First-principles data

Formula; Symmetry; Method; Remark; Total-energy difference E − E(ordered P-4m2) [meV atom⁻¹]
InAlP2; F-43m; PBE+D3; doubtful: it includes the strain energy of another functional's geometry; 15.19
CuPt-ordered AlGaAs₂; -; GGA-PBE; -; -0.883
HfZr₃O₈; I-42m; MACE-MPA-0 (machine-learned potential); -; -0.807
CuPt-ordered Ga₂PAs; -; GGA-PBEsol; -; 1.656